cubic iridium in #225, Br–vacancy complex
functional: RPBE on rescaled r2SCAN geometries
remark: not checked against measurements; the small cell strains the interstitial, raising its energy
common logarithm of the vacancy content per matrix atom that puts half of the Br in Br–vacancy complexes at 100 °C: -102.5
common logarithm of the vacancy content per matrix atom that puts half of the Br in Br–vacancy complexes at 400 °C: -57.7
common logarithm of the vacancy content per matrix atom that puts half of the Br in Br–vacancy complexes at 800 °C: -37.0

tetragonal copper dialuminide in #140, Br bound to the Cu vacancy
functional: r2SCAN+rVV10 on rescaled r2SCAN geometries
remark: not checked against measurements; the small cell strains the interstitial, raising its energy
common logarithm of the vacancy content per matrix atom that puts half of the Br in Br–vacancy complexes at 100 °C: -17.7
common logarithm of the vacancy content per matrix atom that puts half of the Br in Br–vacancy complexes at 400 °C: -10.6
common logarithm of the vacancy content per matrix atom that puts half of the Br in Br–vacancy complexes at 800 °C: -7.3

cubic molybdenum in #229, Br–vacancy complex
functional: r2SCAN
remark: not checked against measurements; the small cell strains the interstitial, raising its energy
common logarithm of the vacancy content per matrix atom that puts half of the Br in Br–vacancy complexes at 100 °C: -111.4
common logarithm of the vacancy content per matrix atom that puts half of the Br in Br–vacancy complexes at 400 °C: -61.8
common logarithm of the vacancy content per matrix atom that puts half of the Br in Br–vacancy complexes at 800 °C: -38.8

W in Im-3m, Br trapped at a vacancy
functional: RPBE on rescaled r2SCAN geometries
remark: not checked against measurements; the small cell strains the interstitial, raising its energy
common logarithm of the vacancy content per matrix atom that puts half of the Br in Br–vacancy complexes at 100 °C: -129.2
common logarithm of the vacancy content per matrix atom that puts half of the Br in Br–vacancy complexes at 400 °C: -71.9
common logarithm of the vacancy content per matrix atom that puts half of the Br in Br–vacancy complexes at 800 °C: -45.3

NiAl in Pm-3m, Br trapped at a vacancy of Al
functional: RPBE on rescaled r2SCAN geometries
remark: not checked against measurements; the small cell strains the interstitial, raising its energy; the lone vacancy reconstructs, with one Ni atom moved from its own site to a site of Al
common logarithm of the vacancy content per matrix atom that puts half of the Br in Br–vacancy complexes at 100 °C: -67.7
common logarithm of the vacancy content per matrix atom that puts half of the Br in Br–vacancy complexes at 400 °C: -37.3
common logarithm of the vacancy content per matrix atom that puts half of the Br in Br–vacancy complexes at 800 °C: -23.2